DFT results

Ti₃B₄ (001)/NbAs (001) / r2SCAN+rVV10 (remark: the work of separation and contact potential missed their lab checks) / work of separation: 2.38 J/m² / contact potential: -0.63 eV
Ag₃Sn (100)/YB₁₂ (111) / r2SCAN+rVV10 / work of separation: 1.63 J/m² / contact potential: -0.68 eV
Ni₃Sn₄ (100)/CuGaS₂ (101) / r2SCAN+rVV10 (remark: this method failed a lab check: work of separation) / work of separation: 1.01 J/m²
I41md NbP(001) on Pnma Ru4Si3(001) / r2SCAN+rVV10 (remark: the work of separation and contact potential missed their lab checks) / work of separation: 3.13 J/m² / contact potential: 0.05 eV
trigonal SiO₂ (011̄1)/Sc₂O₃ (100) / r2SCAN+rVV10 / work of separation: 1.82 J/m² / interface dipole: 1.24 eV
Cu (001)/berlinite-type AlPO₄ (101̄2) stack / r2SCAN+rVV10 (remark: this method failed a lab check: a work of adhesion's change between two substrates) / work of separation: 0.65 J/m² / work of adhesion (at most twice the metal's surface energy): 0.65 J/m² / contact angle: 133 degrees
In (101)/rock salt-type ZrC (110) stack / r2SCAN+rVV10 / work of separation: 2.38 J/m² / work of adhesion (at most twice the metal's surface energy): 1.03 J/m² / contact angle: 0 degrees
R3m InSe(0001) on Pnma BaCu2S2(101) / r2SCAN+rVV10 / work of separation: 0.35 J/m² / shortest distance across: 2.41 Å / interface dipole: -0.08 eV
Rb₂S₃ (100)/Cu₂O (110) / r2SCAN+rVV10 / work of separation: 0.81 J/m²
Pb (001)/TiO₂ (110) (rutile type) stack / r2SCAN+rVV10 (remark: this method failed a lab check: a work of adhesion's change between two substrates) / work of separation: 0.53 J/m² / work of adhesion (at most twice the metal's surface energy): 0.53 J/m² / contact angle: 83 degrees
NiAs (101̄0)/trigonal GeO₂ (101̄1) / r2SCAN+rVV10 (remark: this method failed a lab check: work of separation) / work of separation: 0.55 J/m²
I-42d MgGeP2(101) on I-42d CuGaSe2(101), fit 2 / r2SCAN+rVV10 / work of separation: 0.88 J/m² / interface dipole: -0.46 eV
SiO₂ (110) (I4̄2d)/SrZnF₄ (101) / r2SCAN+rVV10 / work of separation: 0.74 J/m² / interface dipole: -0.13 eV
ZrSi₂ (010)/Zr₃GeO₈ (001) / r2SCAN+rVV10 (remark: this method failed a lab check: work of separation) / work of separation: 2.02 J/m²
La₂Hf₂O₇ (110)/BiAlO₃ (112̄0) / r2SCAN+rVV10 / work of separation: 1.00 J/m² / interface dipole: 0.59 eV
Ar (111)/SrTa₄O₁₁ (112̄0) / r2SCAN+rVV10 / work of separation: 0.16 J/m² / interface dipole: -0.23 eV
TaSb₂ (201̄)/SiO₂ (100) (I4̄2d) / r2SCAN+rVV10 (remark: this method failed a lab check: work of separation) / work of separation: 0.40 J/m²
Sr₃GaN₃ (0001)/hexagonal ZnS (0001)A [4H polytype] / r2SCAN+rVV10 / work of separation: 1.35 J/m² / shortest distance across: 2.12 Å / interface dipole: -2.34 eV
RuAl (110)/Cu₂O (110) / r2SCAN+rVV10 (remark: this method failed a lab check: work of separation) / work of separation: 2.38 J/m²
TiC (100)/TaN (112̄0) (P6̄2m) / r2SCAN+rVV10 / work of separation: 1.07 J/m² / contact potential: -0.43 eV
Mg (101̄0)/Pt₂Ge₃ (100) / r2SCAN+rVV10 / work of separation: 2.17 J/m² / contact potential: -0.91 eV
Fm-3m GeTe(100) on I-42d SiO2(001) / r2SCAN+rVV10 / work of separation: 0.17 J/m² / shortest distance across: 2.76 Å / interface dipole: 0.19 eV
NbP (001)/BaAgSb (101̄0) / r2SCAN+rVV10 (remark: this method failed a lab check: work of separation) / work of separation: 1.06 J/m²
Cu₃VS₄ (110)/ZnTe (110) / r2SCAN+rVV10 / work of separation: 0.41 J/m²
F-43m InP(100) on I-42d MgGeAs2(001) / r2SCAN+rVV10 / work of separation: 1.94 J/m² / interface dipole: 0.17 eV
P-3m1 HfS2(0001) on Cc Ga2S3(010) / r2SCAN+rVV10 / work of separation: 0.26 J/m² / shortest distance across: 3.41 Å / interface dipole: -0.07 eV
PtP₂ (100)/Cu₃NbS₄ (100) / r2SCAN+rVV10 / work of separation: 0.71 J/m² / interface dipole: 0.00 eV
B₄C (010)/As₂Te₃ (100) / r2SCAN+rVV10 / work of separation: 1.04 J/m² / interface dipole: 0.47 eV
Mo₂N (101)/VS₄ (111̄) / r2SCAN+rVV10 (remark: this method failed a lab check: work of separation) / work of separation: 3.24 J/m²
Ta₂C (0001)/Ni₃Sn₄ (100) / r2SCAN+rVV10 / work of separation: 3.48 J/m² / contact potential: 0.56 eV
GaPO₄ (0001)/ilmenite-type CaSnO₃ (0001) / r2SCAN+rVV10 / work of separation: 1.89 J/m² / interface dipole: 3.07 eV
CaHI (001)/cubic C (100) / r2SCAN+rVV10 / work of separation: 0.31 J/m² / interface dipole: -0.16 eV